Simulation summary

gaseous Mo((CH3)3CNH)I3; ωB97M-V//ωB97X-D3(BJ); ground-state spin multiplicity: 3
gaseous RuH(PF3)4; ωB97M-V//ωB97X-D3(BJ); ground-state spin multiplicity: 2
gaseous Rh(NH2)3F3; ωB97M-V//ωB97X-D3(BJ) (remark: spin-contaminated); ground-state spin multiplicity: 2
gaseous Mo(NCMe)2⁺, rearranged, cation of: bis(acetonitrile)molybdenum; ωB97M-V//ωB97X-D3(BJ); ground-state spin multiplicity: 6